We ran r2SCAN meta-GGA on NaN2HO6 (No. 15) and found that its mean Bader basin volume (Na) is 9.3 Å³, its mean Bader basin volume (N) is 5.8 Å³, its mean Bader basin volume (H) is 1.2 Å³ and its mean Bader basin volume (O) is 15.2 Å³. We ran r2SCAN meta-GGA on RaCe2CoS5 (No. 140) and found that its mean Bader basin volume (Ra) is 29.1 Å³, its mean Bader basin volume (Ce) is 19.6 Å³, its mean Bader basin volume (Co) is 12.7 Å³ and its mean Bader basin volume (S) is 26.9 Å³. When Bi2MgMnS4Br2 (C2/m) is calculated with r2SCAN meta-GGA, the mean Bader basin volume (Bi) is 23.1 Å³, the mean Bader basin volume (Mg) is 5.9 Å³, the mean Bader basin volume (Mn) is 12.0 Å³, the mean Bader basin volume (S) is 26.6 Å³ and the mean Bader basin volume (Br) is 34.4 Å³. We ran r²SCAN+rVV10 on Rb2CoPt2Se4 (C2/m) and found that its mean Bader basin volume (Rb) is 28.0 Å³, its mean Bader basin volume (Co) is 14.2 Å³, its mean Bader basin volume (Pt) is 23.3 Å³ and its mean Bader basin volume (Se) is 29.8 Å³. When Hf3Ti2Ir3 (No. 193) is calculated with r2SCAN meta-GGA, the mean Bader basin volume (Hf) is 15.1 Å³, the mean Bader basin volume (Ti) is 9.8 Å³ and the mean Bader basin volume (Ir) is 24.9 Å³. When BaCoOsO6 (P312) is calculated with r²SCAN+U, the mean Bader basin volume (Ba) is 25.3 Å³, the mean Bader basin volume (Co) is 7.1 Å³, the mean Bader basin volume (Os) is 9.7 Å³ and the mean Bader basin volume (O) is 14.1 Å³. When Ni2PdTe2 (No. 15) is calculated with r2SCAN meta-GGA, the mean Bader basin volume (Ni) is 12.9 Å³, the mean Bader basin volume (Pd) is 16.6 Å³ and the mean Bader basin volume (Te) is 23.6 Å³. We ran r²SCAN+rVV10 on GeAsP (No. 4) and found that its mean Bader basin volume (Ge) is 18.2 Å³, its mean Bader basin volume (As) is 24.9 Å³ and its mean Bader basin volume (P) is 24.3 Å³. When Au2SbTe (No. 166) is calculated with r2SCAN meta-GGA, the mean Bader basin volume (Au) is 23.2 Å³, the mean Bader basin volume (Sb) is 22.2 Å³ and the mean Bader basin volume (Te) is 25.7 Å³. We ran r²SCAN+rVV10 on KAg2PSe3S (No. 8) and found that its mean Bader basin volume (K) is 20.3 Å³, its mean Bader basin volume (Ag) is 23.0 Å³, its mean Bader basin volume (P) is 13.7 Å³, its mean Bader basin volume (Se) is 29.8 Å³ and its mean Bader basin volume (S) is 26.9 Å³. We ran r2SCAN meta-GGA on Ag3Au2Zn4 (No. 12) and found that its mean Bader basin volume (Ag) is 16.8 Å³, its mean Bader basin volume (Au) is 20.8 Å³ and its mean Bader basin volume (Zn) is 12.4 Å³. We ran r2SCAN meta-GGA on BiCuHfS4 (No. 74) and found that its mean Bader basin volume (Bi) is 20.6 Å³, its mean Bader basin volume (Cu) is 15.4 Å³, its mean Bader basin volume (Hf) is 12.6 Å³ and its mean Bader basin volume (S) is 26.6 Å³. When RbTlSiSe2S (C2/m) is calculated with r²SCAN+rVV10, the mean Bader basin volume (Rb) is 28.6 Å³, the mean Bader basin volume (Tl) is 32.2 Å³, the mean Bader basin volume (Si) is 7.2 Å³, the mean Bader basin volume (Se) is 39.1 Å³ and the mean Bader basin volume (S) is 32.5 Å³. When 12H-Na2Ba6Cr2Ru2O17 is calculated with r2SCAN meta-GGA, the mean Bader basin volume (Na) is 7.3 Å³, the mean Bader basin volume (Ba) is 23.5 Å³, the mean Bader basin volume (Cr) is 7.5 Å³, the mean Bader basin volume (Ru) is 9.6 Å³ and the mean Bader basin volume (O) is 14.6 Å³. When NaBi2Sb3O11 (No. 201) is calculated with r2SCAN meta-GGA, the mean Bader basin volume (Na) is 8.1 Å³, the mean Bader basin volume (Bi) is 18.4 Å³, the mean Bader basin volume (Sb) is 8.9 Å³ and the mean Bader basin volume (O) is 13.1 Å³. When Pd3AgS (No. 28) is calculated with r2SCAN meta-GGA, the mean Bader basin volume (Pd) is 17.7 Å³, the mean Bader basin volume (Ag) is 19.5 Å³ and the mean Bader basin volume (S) is 14.9 Å³. We ran r2SCAN meta-GGA on Ce3Pt3In2Sn (No. 38) and found that its mean Bader basin volume (Ce) is 20.7 Å³, its mean Bader basin volume (Pt) is 26.7 Å³, its mean Bader basin volume (In) is 21.3 Å³ and its mean Bader basin volume (Sn) is 23.1 Å³. When Ba3ZnW2O9 (No. 5) is calculated with r²SCAN+U, the mean Bader basin volume (Ba) is 21.2 Å³, the mean Bader basin volume (Zn) is 8.8 Å³, the mean Bader basin volume (W) is 9.6 Å³ and the mean Bader basin volume (O) is 12.5 Å³. When CdPb2O2At2 (No. 12) is calculated with r²SCAN+rVV10, the mean Bader basin volume (Cd) is 17.4 Å³, the mean Bader basin volume (Pb) is 25.2 Å³, the mean Bader basin volume (O) is 14.3 Å³ and the mean Bader basin volume (At) is 44.4 Å³. We ran r²SCAN+rVV10 on C15H10ClNO (P-1) and found that its mean Bader basin volume (C) is 10.4 Å³, its mean Bader basin volume (H) is 6.2 Å³, its mean Bader basin volume (O) is 13.3 Å³, its mean Bader basin volume (N) is 14.9 Å³ and its mean Bader basin volume (Cl) is 30.2 Å³. When Ti2MnNiIr2Ga2 (No. 115) is calculated with r2SCAN meta-GGA, the mean Bader basin volume (Ti) is 9.2 Å³, the mean Bader basin volume (Mn) is 12.0 Å³, the mean Bader basin volume (Ni) is 12.6 Å³, the mean Bader basin volume (Ir) is 21.4 Å³ and the mean Bader basin volume (Ga) is 12.7 Å³. When La2Cu3ZnGa4 (P-4m2) is calculated with r2SCAN meta-GGA, the mean Bader basin volume (La) is 22.1 Å³, the mean Bader basin volume (Cu) is 17.0 Å³, the mean Bader basin volume (Zn) is 16.7 Å³ and the mean Bader basin volume (Ga) is 18.5 Å³. We ran r2SCAN meta-GGA on KRhPaS3 (No. 63) and found that its mean Bader basin volume (K) is 20.7 Å³, its mean Bader basin volume (Rh) is 18.4 Å³, its mean Bader basin volume (Pa) is 18.4 Å³ and its mean Bader basin volume (S) is 27.1 Å³. When K2Sn(NH2)6 (No. 148) is calculated with r2SCAN meta-GGA, the mean Bader basin volume (K) is 21.1 Å³, the mean Bader basin volume (Sn) is 11.5 Å³, the mean Bader basin volume (N) is 18.1 Å³ and the mean Bader basin volume (H) is 5.1 Å³.